{"compound": "amorphous Si2N2O with 1.7 NH2, 3.4 OH and 3.4 NH per nm²", "system": "O atom (in HO2; bonded to O, and to Si of the surface) of the adsorbed product of the step NH2* + H2O2 → OOH* + NH3, coverage 0.85 per nm²", "method": "r2SCAN on r2SCAN+rVV10 geometries", "remark": "one small patch, and a learned potential made the glass; the surface is metastable, as it has a lower form; the product may have lower forms", "Bader charge of O (ground state) [e]": -0.83}
{"compound": "tetragonal SnO", "system": "complex formed by potassium incorporated on the tin sublattice and a hydrogen interstitial defect (K_Sn–H_i), defect charge of 0", "method": "r2SCAN", "Bader charge of O (one atom 3.4 Å from the defect's centre) [e]": -1.31, "Bader charge of Sn (mean over 2 atoms 4.0 Å from the defect's centre) [e]": 1.32, "Bader charge of O (one atom 4.1 Å from the defect's centre) [e]": -1.32, "Bader charge of Sn (one atom 4.3 Å from the defect's centre) [e]": 1.31, "Bader charge of Sn (one atom 4.5 Å from the defect's centre) [e]": 1.32, "Bader charge of Sn (one atom 4.7 Å from the defect's centre) [e]": 1.31}
{"compound": "silanol-terminated SiO2 (α-cristobalite, (101) face) with 4.9 single ≡Si–OH sites per nm²", "system": "surface O atom (bonded to H and Si, and to V of the adsorbate; level with the adsorbate-free surface's top heavy atom) beside the adsorbed product of the step O-VO(OiPr)2* + H → O-VO(OiPr)(OCMe2)* + H2 (earlier: VO(OiPr)3 binds at O-H and loses OiPr as iPrOH), coverage 0.61 × 10¹⁴ cm⁻²", "method": "r2SCAN on r2SCAN+rVV10 geometries", "remark": "the product may have lower forms", "Bader charge of O (ground state) [e]": -1.47, "Bader charge of O (with the core hole, counting its charge) [e]": -0.90}
{"compound": "clean Cu2O(111) surface", "system": "O atom (in CH3O3S; bonded to S, and to Cu of the surface) of reacted MeSO3H (split into CH3O3S (on Cu) and H (on O)), coverage 0.81 × 10¹⁴ cm⁻²", "method": "r2SCAN on r2SCAN+rVV10 geometries", "remark": "another termination may be more stable; the surface is metastable, as it has a lower form; includes a rearrangement of the slab; other products may be lower", "Bader charge of O (ground state) [e]": -1.31, "Bader charge of O (with the core hole, counting its charge) [e]": -0.77, "adsorbate's gain of Bader electrons with the core hole (which overstates the charge transfer)": 0.22}